formula, space group, theory, log moment slope with log volume, hydrostatic bulk modulus [GPa]
chromium iridium carbide Cr2IrC, #194, r2SCAN, 2.33, 247